{"formula": "Sc5O2", "sg": "C2/c", "case": "(510) surface", "xc": "r²SCAN", "remark": "on (510), next to Sc", "r2SCAN E_act for NH3_ads dissociation [eV]": 0.42, "dissociative chemisorption energy of NH3 with fragments on neighbouring sites at the r²SCAN level [eV]": -3.12, "DFT-r2SCAN transition-state energy for bond cleavage in NH3 [eV]": -0.545}